Relaxed structures from a DFT study of Be on Al's site in InAl7N8 (Cm)

They can include metastable forms and reference structures, such as a clean host or a free molecule. Learned potentials proposed many of the starting structures, and made any amorphous part.

A periodic cell (Al27BeIn4N32, atomic moments summing to 0.8 μB), relaxed in r2SCAN with forces of up to 0.33 eV/Å left:
64
Lattice="-5.0701 6.3149 5.4776 5.0701 6.3149 -5.4776 -5.1002 6.3149 -5.4806" pbc="T T T"
Al -0.033 11.064 -8.183
N -0.731 9.476 -7.437
Al -2.62 9.478 -7.303
Al -2.484 12.644 -7.308
N -0.58 12.661 -7.308
Al -2.623 15.769 -7.326
N -2.992 6.324 -5.463
N -3.165 9.478 -5.45
In -0.009 9.477 -5.477
N 2.111 9.47 -5.458
N -2.983 12.637 -5.473
Al -0.041 12.642 -5.469
Al -5.118 15.792 -5.454
N -3.163 15.789 -5.459
In -5.092 6.336 -5.443
Al -0.03 6.314 -5.444
N 1.93 6.322 -5.442
Al -5.102 9.481 -5.433
N -0.677 7.78 -4.474
Al -2.564 7.904 -4.492
Al 2.531 7.903 -4.482
N -5.761 10.951 -4.483
Al -2.545 11.06 -4.525
N -0.666 11.174 -4.46
Al -2.548 14.208 -4.52
N -5.755 14.323 -4.47
N -5.759 17.267 -4.458
N -5.739 8.048 -4.338
N -3.187 4.714 -2.715
Al -0.022 4.747 -2.728
N 1.895 4.757 -2.711
Be -5.054 7.883 -2.73
N -3.229 7.92 -2.716
Al -0.041 7.871 -2.725
N 1.866 7.869 -2.703
Al -5.095 11.009 -2.749
N -3.185 11.039 -2.715
Al -0.019 11.073 -2.712
Al -5.102 14.227 -2.724
N -3.187 14.228 -2.709
N -0.745 6.304 -1.976
N -5.804 9.416 -2.041
N -0.712 12.646 -1.926
N -0.579 3.15 -1.803
Al -2.504 3.161 -1.818
Al -2.65 6.34 -1.84
Al -2.525 9.452 -1.84
N -0.591 9.476 -1.815
Al -7.591 12.631 -1.824
N -5.667 12.613 -1.819
Al -2.609 12.632 -1.822
In -5.082 9.43 -0.07
N -3.158 6.319 0.029
In 0.008 6.323 -0.033
N -2.974 9.473 0.005
Al -2.542 4.748 0.952
N -5.74 7.788 1.016
Al -2.539 7.893 0.952
Al -7.62 11.049 0.957
Al -2.545 11.045 0.96
N -5.734 11.135 0.984
N -3.172 4.756 2.768
Al -5.082 7.882 2.753
N -3.168 7.878 2.767

A periodic cell (Al27BeIn4N32, charge +1, net moment 2 μB), relaxed in HSE06 with forces of up to 0.19 eV/Å left:
64
Lattice="-5.0701 6.3149 5.4776 5.0701 6.3149 -5.4776 -5.1002 6.3149 -5.4806" pbc="T T T"
Al -0.035 11.078 -8.19
N -0.725 9.491 -7.442
Al -2.614 9.477 -7.32
Al -2.531 12.629 -7.299
N -0.599 12.696 -7.322
Al -2.639 15.785 -7.305
In -5.077 6.323 -5.481
N -2.992 6.323 -5.475
Al -0.029 6.3 -5.453
N 1.927 6.317 -5.451
Al -5.081 9.473 -5.467
N -3.157 9.47 -5.459
In -0.001 9.494 -5.492
N 2.108 9.467 -5.465
In -5.087 12.63 -5.48
N -2.986 12.631 -5.467
Al -0.043 12.656 -5.462
Al -5.101 15.796 -5.444
N -3.164 15.796 -5.449
Al -2.509 7.9 -4.582
N -0.64 7.787 -4.485
Al 2.472 7.892 -4.507
N -5.752 10.912 -4.478
Al -2.54 11.058 -4.522
N -0.661 11.175 -4.473
Al -2.546 14.213 -4.52
N -5.752 14.323 -4.471
N -5.759 17.291 -4.462
N -5.77 8.03 -4.339
N -3.188 4.713 -2.711
Al -0.019 4.744 -2.737
N 1.895 4.757 -2.711
Be -5.553 7.888 -2.66
N -2.907 7.91 -2.715
Al -0.034 7.879 -2.72
N 1.876 7.873 -2.702
Al -5.101 10.981 -2.728
N -3.184 11.032 -2.713
Al -0.006 11.086 -2.728
Al -5.101 14.229 -2.72
N -3.188 14.228 -2.713
N -0.713 6.305 -1.953
N -5.811 9.395 -2.008
N -0.713 12.649 -1.932
Al -2.502 3.149 -1.824
N -0.576 3.15 -1.808
Al -2.603 6.264 -1.794
Al -2.462 9.531 -1.792
N -0.555 9.495 -1.808
Al -7.581 12.63 -1.84
N -5.662 12.607 -1.827
Al -2.613 12.638 -1.83
In -5.079 9.447 -0.056
N -3.152 6.311 0.034
N -2.97 9.48 0.012
Al -2.541 4.73 0.96
N -5.737 7.795 1.011
Al -2.537 7.898 0.953
Al -7.61 11.051 0.959
N -5.731 11.139 0.989
Al -2.551 11.055 0.963
Al -5.081 7.883 2.745
N -3.166 4.756 2.766
N -3.165 7.877 2.763

A periodic cell (Al27BeIn4N32, charge +1, net moment 2 μB), relaxed in DD-RSH-CAM with forces of up to 0.21 eV/Å left:
64
Lattice="-5.0701 6.3149 5.4776 5.0701 6.3149 -5.4776 -5.1002 6.3149 -5.4806" pbc="T T T"
Al -0.055 11.061 -8.186
N -0.742 9.474 -7.439
Al -2.628 9.459 -7.318
Al -2.554 12.607 -7.287
N -0.626 12.676 -7.312
Al -2.661 15.771 -7.295
N -3.005 6.309 -5.467
N 2.089 9.447 -5.458
Al -5.093 9.462 -5.468
N -3.171 9.45 -5.454
In -0.022 9.479 -5.488
In -5.109 12.609 -5.467
N -3.005 12.613 -5.457
Al -0.061 12.638 -5.454
In -5.088 18.918 -5.488
Al -0.047 6.281 -5.446
N 1.91 6.297 -5.445
Al -5.122 15.776 -5.428
N -3.183 15.78 -5.439
Al -2.515 7.882 -4.578
N -0.651 7.768 -4.478
Al 2.436 7.873 -4.503
N -5.769 10.884 -4.471
Al -2.557 11.043 -4.514
N -0.681 11.16 -4.465
Al -2.562 14.193 -4.513
N -5.77 14.306 -4.463
N -5.775 17.276 -4.455
N -5.802 8.019 -4.326
N -3.206 4.699 -2.703
Al -0.035 4.729 -2.732
N 1.877 4.737 -2.706
N -2.901 7.894 -2.708
Al -0.05 7.86 -2.711
N 1.859 7.856 -2.694
Al -5.122 10.959 -2.724
N -3.202 11.013 -2.706
Al -0.024 11.069 -2.726
Al -5.12 14.213 -2.717
N -3.206 14.21 -2.706
Be -5.602 7.873 -2.636
N -5.838 9.38 -1.999
N -0.725 6.287 -1.946
N -0.732 12.633 -1.932
Al -2.52 3.131 -1.816
N -0.594 3.132 -1.803
Al -2.61 6.244 -1.786
Al -2.472 9.518 -1.782
N -0.57 9.479 -1.799
Al -7.595 12.613 -1.835
N -5.68 12.589 -1.822
Al -2.632 12.621 -1.825
N -3.166 6.292 0.039
In -5.098 9.431 -0.049
N -2.986 9.463 0.018
Al -2.554 4.708 0.966
N -5.755 7.776 1.017
Al -2.55 7.882 0.958
Al -7.624 11.034 0.968
Al -2.564 11.036 0.969
N -5.749 11.125 0.998
Al -5.099 7.866 2.748
N -3.185 4.74 2.772
N -3.183 7.86 2.768
